Calculated properties

Zr<sub>3</sub>IrRh<sub>2</sub>Zn<sub>3</sub> (P-62m, #189) | DFT (PBEsol) | min. optical phonon freq. at Γ (imag. as negative): 87.04 cm-1
BaMgCO<sub>3</sub>F<sub>2</sub> (P6<sub>3</sub>/m, #176) | r²SCAN+D4 | m<sub>e</sub>*: 1.39 m_0